DFT results

r2SCAN+rVV10 run on surface-hydroxylated m-HfO2(001) (7.6 OH_br/nm²), Zr atom (in C9H17N2Zr; bonded to H, 2 N and 6 C, and to 3 O of the surface) of the adsorbed product of the step O-H* + ZrCp(NMe2)3 → O-Zr(C5H5)(NMe2)2* + HNMe2, adsorption density 0.95 nm⁻² (remark: the product may have lower forms) finished: Zr-H bond distance = 2.27 Å, Zr-N bond length (min) = 2.30 Å, largest bond length d(Zr–N) = 2.45 Å, Zr-C bond length (min) = 2.56 Å, largest bond length d(Zr–C) = 2.67 Å, minimum Zr–O bond distance to the substrate = 2.11 Å